## SrCaMg₂Sn₂ in P3̄m1
r²SCAN results
reflectance at 450 nm: 52 %
reflectance at 550 nm: 57 %
reflectance at 633 nm: 53 %
reflectance at 650 nm: 53 %

## WIr₂ in Cmcm
r²SCAN results
reflectance at 450 nm: 62 %
reflectance at 550 nm: 60 %
reflectance at 633 nm: 61 %
reflectance at 650 nm: 62 %

## Ba₂Pd₄SnBi₃ in P4̄m2
r2SCAN+rVV10 results
reflectance at 450 nm: 33 %
reflectance at 550 nm: 42 %
reflectance at 633 nm: 59 %
reflectance at 650 nm: 60 %

## Zr₆FeGe₂ in P6̄2m
r²SCAN results
reflectance at 450 nm: 48 %
reflectance at 550 nm: 52 %
reflectance at 633 nm: 54 %
reflectance at 650 nm: 55 %